Relaxed structures from a DFT study of Sc on Ga's site at the threading edge (a-type) dislocation in GaN (P63mc)

They can include metastable forms and reference structures, such as a clean host or a free molecule. Learned potentials proposed many of the starting structures, and made any amorphous part.

The defect in the dipole's cell (Ga339N340Sc), relaxed in r2SCAN:
680
Lattice="27.1054 0 -0.0001 1.511 27.6512 -0.0001 0 0 10.3674" pbc="T T T"
Ga 16.192 1.608 -0.001
Ga 12.82 1.769 0
Ga 2.56 1.939 -0.001
Ga 9.427 1.946 0
Ga 4.124 4.738 0
Ga 7.868 4.753 0.001
Ga 17.973 9.806 0.002
Ga 21.074 9.775 0.002
Ga 14.91 9.941 0.002
Ga 24.165 9.855 0.002
Ga 11.894 10.127 0.001
Ga 27.194 10.051 0.001
Ga 19.517 12.544 0.004
Ga 22.578 12.569 0.003
Ga 16.494 12.69 0.002
Ga 25.586 12.771 0
Ga 13.498 12.892 0.001
Ga 10.524 13.121 0.001
Ga 4.45 13.267 -0.001
Ga 7.512 13.285 0
Ga 21.036 15.258 0.002
Ga 18.049 15.419 0.002
Ga 24.015 15.473 0.001
Ga 15.073 15.657 0.002
Ga 26.977 15.771 0
Ga 12.076 15.859 0.003
Ga 2.892 15.975 0.002
Ga 9.043 16.012 0.003
Ga 5.966 16.055 0.002
Ga 19.644 18.089 0
Ga 22.411 18.119 0.001
Ga 16.722 18.406 0.006
Ga 25.325 18.481 0.004
Ga 13.693 18.599 0.005
Ga 1.268 18.685 0.003
Ga 10.618 18.744 0.004
Ga 4.375 18.796 0.002
Ga 7.503 18.814 0.003
Ga 23.218 21.137 0
Ga 15.558 21.279 0.003
Ga 12.33 21.444 0
Ga 2.655 21.489 -0.001
Ga 9.113 21.54 0.001
Ga 5.89 21.557 0
Ga 17.485 23.904 0.001
Ga 24.574 23.923 0
Ga 14.13 24.075 0.002
Ga 10.803 24.226 0
Ga 7.505 24.285 -0.001
Ga 19.352 26.485 0.001
Ga 15.937 26.664 0.003
Ga 26.154 26.675 0
Ga 2.45 26.847 -0.001
Ga 12.552 26.838 0.001
Ga 9.176 26.993 -0.001
N 17.976 9.815 1.947
N 21.077 9.781 1.946
N 24.17 9.863 1.945
N 14.905 9.951 1.949
N 11.876 10.141 1.946
N 27.21 10.06 1.943
N 3.035 10.38 1.924
N 8.942 10.417 1.925
N 5.987 10.651 1.901
N 19.524 12.561 1.939
N 22.571 12.585 1.937
N 16.5 12.701 1.943
N 25.578 12.783 1.94
N 13.505 12.909 1.946
N 1.434 13.071 1.937
N 10.53 13.133 1.94
N 4.436 13.295 1.93
N 7.524 13.314 1.931
N 21.035 15.295 1.922
N 18.043 15.424 1.935
N 24.016 15.483 1.933
N 15.074 15.671 1.945
N 26.971 15.787 1.941
N 12.082 15.875 1.945
N 2.883 15.992 1.94
N 9.053 16.029 1.942
N 5.967 16.069 1.941
N 19.571 18.1 1.915
N 22.476 18.148 1.915
N 16.67 18.409 1.942
N 25.362 18.502 1.938
N 13.673 18.613 1.947
N 1.283 18.696 1.943
N 4.38 18.802 1.946
N 7.505 18.82 1.947
N 10.615 18.754 1.947
N 18.514 21.068 1.912
N 23.469 21.183 1.931
N 26.585 21.344 1.947
N 19.526 1.529 1.964
N 16.197 1.581 1.966
N 22.873 1.59 1.963
N 12.816 1.749 1.965
N 26.261 1.736 1.963
N 2.566 1.916 1.966
N 9.422 1.926 1.968
N 5.997 2.09 1.974
N 17.884 4.277 1.96
N 21.167 4.266 1.96
N 24.48 4.344 1.96
N 14.589 4.367 1.962
N 0.736 4.502 1.963
N 11.243 4.535 1.965
N 4.171 4.711 1.972
N 7.819 4.727 1.973
N 19.525 7.01 1.954
N 22.735 7.034 1.954
N 16.324 7.072 1.955
N 13.122 7.209 1.957
N 25.958 7.151 1.954
N 2.094 7.366 1.952
N 9.892 7.411 1.954
N 5.211 7.798 1.951
N 6.78 7.807 1.953
N 15.464 21.291 1.953
N 12.3 21.445 1.953
N 2.68 21.485 1.951
N 9.107 21.537 1.954
N 5.896 21.552 1.953
N 21.219 23.7 1.952
N 17.416 23.901 1.955
N 24.612 23.917 1.963
N 14.106 24.063 1.962
N 27.974 24.088 1.959
N 4.204 24.227 1.959
N 10.797 24.212 1.961
N 7.505 24.271 1.96
N 19.361 26.435 1.974
N 22.754 26.496 1.967
N 15.929 26.648 1.967
N 26.161 26.652 1.963
N 2.452 26.821 1.963
N 12.549 26.817 1.965
N 5.834 26.971 1.966
N 9.179 26.97 1.966
Ga 19.886 19.919 2.504
Ga 22.127 19.979 2.498
Sc 19.225 22.919 2.496
Ga 17.856 0.661 2.59
Ga 21.211 0.694 2.592
Ga 14.469 0.832 2.594
Ga 24.598 0.836 2.592
Ga 0.896 1.007 2.593
Ga 11.084 1.005 2.594
Ga 4.311 1.174 2.591
Ga 7.681 1.174 2.591
Ga 16.221 3.433 2.592
Ga 19.522 3.38 2.591
Ga 22.839 3.434 2.591
Ga 12.881 3.589 2.593
Ga 26.192 3.573 2.592
Ga 2.487 3.756 2.596
Ga 9.499 3.769 2.597
Ga 5.997 3.969 2.597
Ga 17.91 6.121 2.593
Ga 21.136 6.109 2.592
Ga 14.687 6.213 2.592
Ga 24.377 6.184 2.592
Ga 0.531 6.338 2.591
Ga 11.449 6.376 2.592
Ga 3.819 6.535 2.592
Ga 8.175 6.553 2.594
Ga 19.52 8.848 2.595
Ga 16.401 8.914 2.596
Ga 22.65 8.871 2.595
Ga 25.758 8.986 2.596
Ga 13.323 9.053 2.596
Ga 1.699 9.192 2.597
Ga 10.29 9.244 2.597
Ga 4.61 9.555 2.59
Ga 7.377 9.57 2.59
Ga 17.978 11.647 2.596
Ga 21.056 11.609 2.595
Ga 24.13 11.694 2.594
Ga 14.942 11.794 2.595
Ga 27.149 11.902 2.592
Ga 11.942 11.992 2.594
Ga 3.005 12.2 2.592
Ga 8.97 12.238 2.593
Ga 5.985 12.406 2.592
Ga 19.51 14.377 2.593
Ga 22.573 14.401 2.592
Ga 16.494 14.533 2.594
Ga 25.577 14.614 2.591
Ga 13.516 14.755 2.594
Ga 1.434 14.901 2.592
Ga 10.523 14.964 2.594
Ga 4.443 15.099 2.594
Ga 7.503 15.118 2.595
Ga 21.038 17.09 2.58
Ga 18.05 17.24 2.59
Ga 24.006 17.302 2.587
Ga 15.111 17.513 2.595
Ga 26.934 17.622 2.592
Ga 12.104 17.712 2.594
Ga 2.859 17.814 2.593
Ga 5.948 17.889 2.593
Ga 9.046 17.853 2.594
Ga 16.936 20.224 2.592
Ga 25.083 20.317 2.585
Ga 13.837 20.445 2.589
Ga 1.119 20.519 2.587
Ga 4.307 20.628 2.589
Ga 7.499 20.649 2.59
Ga 10.681 20.584 2.59
Ga 22.971 22.965 2.582
Ga 15.723 23.117 2.586
Ga 26.344 23.162 2.585
Ga 2.572 23.314 2.587
Ga 12.416 23.277 2.589
Ga 5.865 23.385 2.589
Ga 9.138 23.371 2.59
Ga 21.098 25.569 2.587
Ga 17.574 25.719 2.593
Ga 24.501 25.746 2.588
Ga 14.197 25.896 2.591
Ga 27.899 25.919 2.59
Ga 4.173 26.066 2.59
Ga 7.506 26.113 2.59
Ga 10.833 26.053 2.591
N 17.914 6.125 4.546
N 21.13 6.115 4.546
N 14.711 6.213 4.545
N 24.351 6.187 4.544
N 0.449 6.328 4.541
N 11.534 6.363 4.542
N 3.562 6.493 4.521
N 8.437 6.51 4.523
N 19.516 8.843 4.539
N 16.403 8.903 4.539
N 22.644 8.865 4.538
N 13.34 9.038 4.538
N 25.741 8.974 4.536
N 1.661 9.171 4.532
N 10.331 9.22 4.534
N 4.537 9.54 4.502
N 7.452 9.554 4.503
N 17.967 11.63 4.535
N 21.055 11.596 4.534
N 24.139 11.677 4.532
N 14.936 11.778 4.537
N 27.155 11.886 4.533
N 11.939 11.973 4.537
N 3.001 12.195 4.523
N 8.976 12.232 4.525
N 5.987 12.371 4.512
N 19.498 14.349 4.524
N 22.586 14.373 4.523
N 16.489 14.522 4.533
N 25.586 14.602 4.529
N 13.511 14.74 4.538
N 1.441 14.891 4.531
N 10.518 14.953 4.535
N 4.45 15.082 4.528
N 7.496 15.101 4.529
N 21.036 17.016 4.496
N 18.078 17.241 4.519
N 23.986 17.295 4.516
N 15.138 17.509 4.54
N 26.918 17.613 4.534
N 12.112 17.702 4.541
N 2.854 17.806 4.536
N 9.044 17.844 4.539
N 5.945 17.883 4.537
N 20.235 19.856 4.55
N 21.806 19.876 4.54
N 24.937 20.308 4.541
N 13.893 20.444 4.549
N 28.18 20.521 4.545
N 4.293 20.633 4.545
N 10.696 20.586 4.547
N 7.499 20.653 4.545
N 17.851 0.693 4.557
N 21.205 0.706 4.559
N 14.473 0.85 4.558
N 24.593 0.859 4.555
N 0.892 1.034 4.557
N 11.086 1.027 4.559
N 4.316 1.207 4.562
N 7.677 1.205 4.562
N 19.523 3.396 4.553
N 22.834 3.449 4.552
N 16.221 3.45 4.553
N 12.89 3.602 4.554
N 26.182 3.591 4.553
N 2.473 3.77 4.56
N 9.514 3.78 4.561
N 5.997 4.028 4.573
N 17.119 20.242 4.552
N 19.212 22.937 4.604
N 22.883 22.965 4.564
N 15.774 23.125 4.561
N 26.312 23.173 4.554
N 2.561 23.331 4.551
N 12.432 23.29 4.555
N 5.863 23.4 4.551
N 9.141 23.384 4.552
N 21.048 25.582 4.567
N 17.603 25.736 4.563
N 24.482 25.762 4.556
N 14.205 25.917 4.557
N 27.892 25.943 4.554
N 4.174 26.093 4.556
N 7.506 26.134 4.555
N 10.832 26.076 4.557
Ga 4.885 7.717 5.086
Ga 7.111 7.729 5.088
Ga 16.192 1.609 5.183
Ga 19.525 1.553 5.182
Ga 22.869 1.61 5.183
Ga 12.82 1.768 5.184
Ga 26.255 1.761 5.183
Ga 2.56 1.939 5.183
Ga 9.428 1.946 5.184
Ga 5.997 2.123 5.181
Ga 17.884 4.291 5.182
Ga 21.165 4.282 5.181
Ga 14.595 4.382 5.18
Ga 24.471 4.36 5.18
Ga 0.715 4.514 5.178
Ga 11.264 4.544 5.178
Ga 4.124 4.738 5.184
Ga 7.868 4.752 5.185
Ga 19.523 7.014 5.183
Ga 22.721 7.038 5.182
Ga 16.335 7.073 5.182
Ga 13.168 7.207 5.18
Ga 25.912 7.151 5.18
Ga 1.947 7.357 5.18
Ga 10.043 7.399 5.181
Ga 17.973 9.806 5.186
Ga 21.074 9.775 5.186
Ga 14.91 9.941 5.185
Ga 24.165 9.855 5.186
Ga 11.894 10.127 5.185
Ga 27.194 10.051 5.184
Ga 3.012 10.379 5.179
Ga 8.967 10.414 5.18
Ga 5.989 10.575 5.168
Ga 19.517 12.544 5.187
Ga 22.578 12.569 5.187
Ga 16.494 12.691 5.186
Ga 25.586 12.771 5.184
Ga 13.498 12.892 5.185
Ga 1.442 13.061 5.183
Ga 10.524 13.121 5.185
Ga 4.45 13.267 5.183
Ga 7.512 13.285 5.184
Ga 21.035 15.259 5.186
Ga 18.048 15.419 5.186
Ga 24.015 15.473 5.184
Ga 15.074 15.658 5.187
Ga 26.977 15.771 5.184
Ga 12.076 15.859 5.187
Ga 2.892 15.975 5.186
Ga 9.043 16.013 5.187
Ga 5.966 16.055 5.186
Ga 19.642 18.09 5.185
Ga 22.411 18.119 5.182
Ga 16.725 18.409 5.192
Ga 25.324 18.482 5.187
Ga 13.694 18.6 5.189
Ga 1.268 18.685 5.187
Ga 10.618 18.744 5.188
Ga 4.374 18.796 5.186
Ga 7.503 18.814 5.187
Ga 18.84 21.112 5.201
Ga 23.214 21.14 5.179
Ga 15.564 21.282 5.182
Ga 26.502 21.335 5.18
Ga 12.331 21.444 5.185
Ga 2.655 21.489 5.182
Ga 9.113 21.54 5.185
Ga 5.89 21.557 5.184
Ga 21.045 23.7 5.202
Ga 17.525 23.89 5.199
Ga 24.561 23.921 5.186
Ga 14.137 24.074 5.185
Ga 27.957 24.104 5.183
Ga 4.2 24.245 5.183
Ga 10.804 24.226 5.184
Ga 7.506 24.285 5.183
Ga 19.351 26.488 5.179
Ga 22.735 26.502 5.183
Ga 15.939 26.66 5.186
Ga 26.151 26.673 5.184
Ga 2.449 26.847 5.183
Ga 12.553 26.837 5.185
Ga 5.837 26.995 5.182
Ga 9.176 26.992 5.183
N 19.525 1.531 7.147
N 16.196 1.585 7.149
N 22.866 1.581 7.148
N 12.819 1.745 7.149
N 26.258 1.733 7.147
N 17.884 4.277 7.144
N 21.167 4.266 7.143
N 24.477 4.341 7.144
N 14.589 4.369 7.145
N 0.735 4.5 7.147
N 11.244 4.534 7.148
N 19.525 7.009 7.138
N 22.735 7.033 7.138
N 16.324 7.072 7.139
N 25.957 7.149 7.138
N 13.121 7.21 7.14
N 2.094 7.365 7.136
N 9.893 7.411 7.138
N 5.211 7.798 7.135
N 6.78 7.807 7.136
N 17.976 9.815 7.131
N 21.077 9.781 7.13
N 24.17 9.863 7.129
N 14.905 9.952 7.132
N 11.877 10.142 7.13
N 27.21 10.059 7.127
N 3.035 10.38 7.108
N 8.942 10.417 7.109
N 5.988 10.651 7.085
N 19.524 12.561 7.122
N 22.571 12.585 7.121
N 16.501 12.702 7.127
N 25.579 12.781 7.123
N 13.506 12.912 7.13
N 1.434 13.071 7.121
N 10.531 13.133 7.123
N 4.436 13.295 7.114
N 7.525 13.314 7.115
N 21.034 15.295 7.106
N 18.043 15.427 7.119
N 24.018 15.478 7.116
N 15.078 15.679 7.13
N 26.971 15.786 7.124
N 12.083 15.877 7.129
N 2.884 15.992 7.124
N 9.054 16.03 7.126
N 5.967 16.069 7.124
N 19.567 18.106 7.098
N 22.482 18.133 7.094
N 16.685 18.432 7.127
N 25.362 18.501 7.123
N 13.678 18.617 7.13
N 1.283 18.697 7.127
N 4.381 18.802 7.129
N 7.507 18.821 7.131
N 10.618 18.755 7.131
N 18.58 21.152 7.135
N 23.467 21.174 7.109
N 15.48 21.295 7.132
N 26.582 21.343 7.131
N 12.308 21.445 7.137
N 2.679 21.485 7.135
N 9.11 21.537 7.138
N 5.897 21.552 7.137
N 24.574 23.907 7.149
N 14.129 24.061 7.146
N 27.965 24.086 7.143
N 4.202 24.226 7.143
N 10.804 24.211 7.145
N 7.506 24.27 7.144
N 26.152 26.644 7.148
N 2.449 26.819 7.147
N 12.553 26.814 7.149
N 5.834 26.971 7.149
N 2.565 1.915 7.15
N 9.423 1.925 7.152
N 5.997 2.089 7.157
N 4.171 4.711 7.156
N 7.82 4.726 7.157
N 21.043 23.641 7.181
N 17.509 23.881 7.17
N 19.354 26.458 7.151
N 22.727 26.467 7.152
N 15.939 26.636 7.15
N 9.18 26.969 7.15
Ga 19.91 19.929 7.683
Ga 22.138 19.959 7.677
Ga 17.855 0.67 7.775
Ga 21.201 0.679 7.773
Ga 14.473 0.826 7.776
Ga 24.594 0.831 7.775
Ga 0.894 1.005 7.777
Ga 11.085 1.003 7.778
Ga 4.311 1.173 7.774
Ga 7.681 1.173 7.775
Ga 16.22 3.435 7.776
Ga 19.523 3.38 7.775
Ga 22.836 3.428 7.775
Ga 12.883 3.587 7.776
Ga 26.191 3.571 7.775
Ga 2.487 3.755 7.78
Ga 9.5 3.769 7.78
Ga 5.997 3.969 7.781
Ga 17.91 6.121 7.776
Ga 21.137 6.109 7.776
Ga 14.687 6.214 7.776
Ga 24.376 6.181 7.775
Ga 0.531 6.337 7.774
Ga 11.45 6.376 7.775
Ga 3.819 6.535 7.776
Ga 8.175 6.553 7.777
Ga 19.52 8.848 7.779
Ga 16.401 8.914 7.78
Ga 22.65 8.871 7.779
Ga 25.757 8.985 7.779
Ga 13.323 9.054 7.78
Ga 1.7 9.191 7.78
Ga 10.29 9.244 7.781
Ga 4.61 9.555 7.774
Ga 7.377 9.57 7.774
Ga 17.978 11.647 7.779
Ga 21.056 11.609 7.778
Ga 24.13 11.694 7.778
Ga 14.943 11.795 7.779
Ga 27.15 11.901 7.776
Ga 11.943 11.993 7.777
Ga 3.005 12.2 7.776
Ga 8.97 12.239 7.776
Ga 5.986 12.407 7.776
Ga 19.509 14.377 7.777
Ga 22.572 14.401 7.776
Ga 16.495 14.535 7.777
Ga 25.579 14.612 7.775
Ga 13.519 14.76 7.777
Ga 1.435 14.901 7.776
Ga 10.525 14.965 7.777
Ga 4.444 15.099 7.778
Ga 7.504 15.118 7.778
Ga 21.035 17.091 7.762
Ga 18.052 17.244 7.774
Ga 24.009 17.295 7.771
Ga 15.122 17.525 7.777
Ga 26.935 17.622 7.775
Ga 12.108 17.714 7.777
Ga 2.859 17.814 7.777
Ga 5.949 17.89 7.777
Ga 9.048 17.853 7.777
Ga 16.967 20.255 7.769
Ga 25.083 20.316 7.769
Ga 13.849 20.448 7.771
Ga 28.224 20.52 7.77
Ga 4.307 20.629 7.773
Ga 7.501 20.649 7.774
Ga 10.685 20.585 7.774
Ga 19.16 22.912 7.801
Ga 22.928 22.934 7.766
Ga 15.751 23.114 7.768
Ga 26.33 23.159 7.766
Ga 2.568 23.313 7.771
Ga 12.427 23.277 7.772
Ga 5.865 23.385 7.773
Ga 9.142 23.371 7.773
Ga 21.043 25.552 7.768
Ga 17.599 25.72 7.775
Ga 24.485 25.737 7.773
Ga 14.203 25.895 7.776
Ga 27.894 25.916 7.773
Ga 4.172 26.065 7.774
Ga 7.507 26.112 7.774
Ga 10.836 26.052 7.775
N 17.851 0.692 9.744
N 21.207 0.71 9.739
N 14.472 0.851 9.74
N 24.594 0.86 9.738
N 0.893 1.034 9.74
N 11.086 1.028 9.742
N 4.316 1.207 9.745
N 7.676 1.205 9.746
N 19.523 3.396 9.736
N 16.221 3.45 9.737
N 22.835 3.45 9.735
N 12.89 3.602 9.737
N 26.182 3.591 9.736
N 2.473 3.77 9.744
N 9.514 3.78 9.745
N 17.914 6.125 9.73
N 21.13 6.115 9.729
N 14.711 6.213 9.729
N 24.351 6.187 9.727
N 0.45 6.329 9.724
N 11.534 6.363 9.726
N 3.562 6.493 9.705
N 8.437 6.51 9.706
N 19.516 8.843 9.723
N 16.403 8.904 9.723
N 22.644 8.865 9.722
N 13.34 9.038 9.722
N 25.741 8.974 9.719
N 1.661 9.171 9.715
N 10.331 9.22 9.718
N 4.537 9.54 9.686
N 7.452 9.554 9.686
N 17.967 11.63 9.718
N 21.055 11.596 9.717
N 24.139 11.677 9.716
N 14.936 11.778 9.721
N 27.155 11.886 9.717
N 11.939 11.973 9.721
N 3.001 12.195 9.707
N 8.976 12.232 9.709
N 5.987 12.371 9.696
N 19.498 14.349 9.708
N 22.587 14.373 9.707
N 16.489 14.523 9.716
N 25.586 14.602 9.713
N 13.511 14.739 9.721
N 1.441 14.891 9.715
N 10.518 14.953 9.718
N 4.45 15.082 9.712
N 7.496 15.101 9.713
N 21.038 17.015 9.679
N 18.079 17.242 9.704
N 23.987 17.295 9.701
N 15.137 17.508 9.721
N 26.919 17.613 9.718
N 12.111 17.702 9.724
N 2.854 17.806 9.72
N 9.043 17.844 9.722
N 5.945 17.883 9.721
N 20.24 19.852 9.728
N 21.812 19.876 9.729
N 17.107 20.239 9.722
N 24.939 20.308 9.726
N 13.891 20.443 9.732
N 28.18 20.521 9.728
N 4.293 20.633 9.728
N 10.695 20.585 9.73
N 7.499 20.653 9.729
N 22.899 22.96 9.731
N 15.762 23.12 9.735
N 26.315 23.172 9.734
N 2.562 23.331 9.734
N 12.43 23.289 9.736
N 5.863 23.4 9.734
N 9.141 23.384 9.735
N 21.052 25.594 9.742
N 17.602 25.744 9.742
N 24.484 25.764 9.74
N 14.205 25.917 9.742
N 27.892 25.944 9.738
N 4.174 26.093 9.739
N 7.506 26.134 9.739
N 10.832 26.076 9.741
N 5.997 4.028 9.757
N 19.212 22.938 9.805
Ga 4.885 7.717 10.27
Ga 7.111 7.729 10.271
Ga 19.526 1.553 10.366
Ga 22.87 1.613 10.365
Ga 26.256 1.761 10.366
Ga 5.997 2.123 10.364
Ga 17.884 4.291 10.365
Ga 21.165 4.282 10.365
Ga 14.595 4.382 10.364
Ga 24.471 4.361 10.363
Ga 0.715 4.515 10.361
Ga 11.264 4.544 10.362
Ga 19.523 7.014 10.366
Ga 22.721 7.039 10.365
Ga 16.335 7.074 10.366
Ga 13.168 7.207 10.363
Ga 25.913 7.152 10.363
Ga 1.947 7.357 10.363
Ga 10.043 7.399 10.364
Ga 3.012 10.379 10.363
Ga 8.967 10.414 10.364
Ga 5.989 10.575 10.352
Ga 1.442 13.061 10.366
Ga 18.819 21.08 10.358
Ga 26.504 21.336 10.365
Ga 21.119 23.725 10.362
Ga 27.96 24.105 10.366
Ga 4.201 24.245 10.366
Ga 22.741 26.511 10.364
Ga 5.838 26.996 10.366
